Computed values

| Crystal | Symmetry | Theory | Remark | Result |
|---|---|---|---|---|
| In4Nb3O6 | P21/m | r2SCAN+rVV10 | - | elongation ratio of the Wulff shape 1.02; particle flatness (Wulff model) 1.8; dominant facet family's share of the equilibrium crystal shape (ECS) area 45 %; average surface energy of the equilibrium crystal shape 0.73 J/m²; energy of formation of a 5 nm nanocrystal -1.718 eV/atom; ECS sphericity 0.82 |
| GaTaW$_8$Se$_3$S$_{15}$ | P3m1 | r2SCAN+rVV10 | - | elongation ratio of the Wulff shape 1; dominant facet family's share of the equilibrium crystal shape (ECS) area 80 % |
| Ba$_4$Ir$_2$O$_9$ | P$\bar{3}$m1 | DFT (r2SCAN) | with most of the surface rearranged | elongation ratio of the Wulff shape 1; particle flatness (Wulff model) 1.78; dominant facet family's share of the equilibrium crystal shape (ECS) area 98 %; average surface energy of the equilibrium crystal shape 0.51 J/m²; energy of formation of a 5 nm nanocrystal -1.996 eV/atom; ECS sphericity 0.76 |
| CdGe$_{11}$Te$_{12}$ | P3m1 | r2SCAN+D4 | - | elongation ratio of the Wulff shape 1 |
| CsLi$_2$TlTiO$_4$ | P$\bar{1}$ | r2SCAN+rVV10 | with most of the surface rearranged | elongation ratio of the Wulff shape 1.15; particle flatness (Wulff model) 1.68; dominant facet family's share of the equilibrium crystal shape (ECS) area 38 %; average surface energy of the equilibrium crystal shape 0.37 J/m²; energy of formation of a 5 nm nanocrystal -2.184 eV/atom; ECS sphericity 0.86 |
| ZnBe$_3$O$_4$ | I$\bar{4}$2m | r2SCAN+rVV10 | - | elongation ratio of the Wulff shape 1; particle flatness (Wulff model) 1.08; dominant facet family's share of the equilibrium crystal shape (ECS) area 71 %; average surface energy of the equilibrium crystal shape 1.49 J/m²; energy of formation of a 5 nm nanocrystal -2.502 eV/atom; ECS sphericity 0.90 |
| α-PbO2-type MgF$_2$ | - | DFT (r2SCAN) | - | elongation ratio of the Wulff shape 1.05; particle flatness (Wulff model) 1.02; dominant facet family's share of the equilibrium crystal shape (ECS) area 48 %; average surface energy of the equilibrium crystal shape 0.84 J/m²; energy of formation of a 5 nm nanocrystal -3.756 eV/atom; ECS sphericity 0.93 |
| Ni$_8$Zn$_3$GeSi$_{12}$ | P1 | DFT (r2SCAN) | - | elongation ratio of the Wulff shape 1.02; particle flatness (Wulff model) 1.02; average surface energy of the equilibrium crystal shape 1.44 J/m²; energy of formation of a 5 nm nanocrystal -0.189 eV/atom; ECS sphericity 0.92 |
| La4PtGa3 | Pmm2 | r2SCAN+rVV10 | - | elongation ratio of the Wulff shape 1.06; particle flatness (Wulff model) 1.26; dominant facet family's share of the equilibrium crystal shape (ECS) area 42 %; average surface energy of the equilibrium crystal shape 0.98 J/m²; energy of formation of a 5 nm nanocrystal -0.568 eV/atom; ECS sphericity 0.90 |
| Cs$_2$HgSnSe$_4$ | P4$_2$/mcm | r2SCAN+rVV10 | with most of the surface rearranged | elongation ratio of the Wulff shape 1.46; particle flatness (Wulff model) 1; average surface energy of the equilibrium crystal shape 0.30 J/m²; energy of formation of a 5 nm nanocrystal -0.803 eV/atom; ECS sphericity 0.91 |
| Ti17O32 | Imm2 | DFT (r2SCAN) | - | elongation ratio of the Wulff shape 1.32; particle flatness (Wulff model) 1.05; dominant facet family's share of the equilibrium crystal shape (ECS) area 44 %; average surface energy of the equilibrium crystal shape 0.82 J/m²; energy of formation of a 5 nm nanocrystal -3.201 eV/atom; ECS sphericity 0.86 |
| YF$_3$ | P$\bar{3}$c1 | r2SCAN+rVV10 | - | elongation ratio of the Wulff shape 1; particle flatness (Wulff model) 1.05; dominant facet family's share of the equilibrium crystal shape (ECS) area 41 %; average surface energy of the equilibrium crystal shape 0.89 J/m²; energy of formation of a 5 nm nanocrystal -4.439 eV/atom; ECS sphericity 0.92 |
| Sn$_3$Te$_2$Se | P$\bar{3}$m1 | r2SCAN+rVV10 | - | elongation ratio of the Wulff shape 1; particle flatness (Wulff model) 1; dominant facet family's share of the equilibrium crystal shape (ECS) area 35 %; average surface energy of the equilibrium crystal shape 0.36 J/m²; energy of formation of a 5 nm nanocrystal -0.247 eV/atom; ECS sphericity 0.96 |
| RbNi$_{12}$CuZn$_9$Sb$_2$ | Pmm2 | DFT (r2SCAN) | - | elongation ratio of the Wulff shape 1.02; particle flatness (Wulff model) 4.31; dominant facet family's share of the equilibrium crystal shape (ECS) area 68 %; average surface energy of the equilibrium crystal shape 0.65 J/m²; energy of formation of a 5 nm nanocrystal -0.102 eV/atom; ECS sphericity 0.66 |
| Sc4SeS2 | R-3m | DFT (r2SCAN) | - | elongation ratio of the Wulff shape 1.13; particle flatness (Wulff model) 1; dominant facet family's share of the equilibrium crystal shape (ECS) area 97 %; average surface energy of the equilibrium crystal shape 0.72 J/m²; energy of formation of a 5 nm nanocrystal -1.594 eV/atom; ECS sphericity 0.81 |
| HfZrO4 | P21 | DFT (r2SCAN) | - | elongation ratio of the Wulff shape 1.01 |